First-principles data

Compound, Space group, Functional, ΔHf [eV atom⁻¹]
NaLi2MnCO7P, No. 2, r2SCAN+U, -2.30
La4S2Br3, No. 164, r2SCAN+rVV10, -2.15
calcium nickel oxide CaNiO3, No. 140, r2SCAN+U, -1.74
CeHf3N4, R-3m, r2SCAN meta-GGA, -1.89
Nb-V-In compound Nb2VIn, No. 123, r2SCAN meta-GGA, -0.03
Y2MgPt2, Immm, r2SCAN meta-GGA, -1.09
Sr-Mg-Ag-Ga compound SrMgAg4Ga2, No. 166, r2SCAN meta-GGA, -0.17
KAsBr3, C2/m, r2SCAN+rVV10, -0.98
Li2B6O9F2, No. 9, r2SCAN meta-GGA, -2.68
C36H28Fe3N10S2, No. 2, r2SCAN+rVV10, 0.06
titanium osmium platinum antimonide Ti2OsPtSb2, No. 122, r2SCAN meta-GGA, -0.77
IrRb2Br2Cl4, No. 139, r2SCAN+rVV10, -1.38
sodium cerium dysprosium sulfide Na4CeDy3S8, No. 166, r2SCAN meta-GGA, -2.13
LaB2O4Br, No. 2, r2SCAN meta-GGA, -2.88
lanthanum silver aluminum germanide La2AgAl4Ge3, No. 115, r2SCAN meta-GGA, -0.40
Ga-Al compound Ga2Al, No. 123, r2SCAN meta-GGA, 0.07
iron palladium, No. 51, r2SCAN meta-GGA, -0.08
Sr-Ca-Mg compound SrCa6Mg5, No. 65, r2SCAN meta-GGA, -0.03
Sr-Mg-Ni-Sn compound Sr2MgNiSn6, No. 164, r2SCAN meta-GGA, -0.32
Y3AgIn2, P-3m1, r2SCAN meta-GGA, -0.53
Ni-Pt compound Ni4Pt5, No. 12, r2SCAN meta-GGA, -0.09
potassium terbium scandium sulfide K3Tb2ScS6, No. 12, r2SCAN+rVV10, -2.14
cesium aluminum titanium oxide CsAlTiO4, No. 44, r2SCAN meta-GGA, -3.06
AgRb5O2S, No. 123, r2SCAN+rVV10, -1.10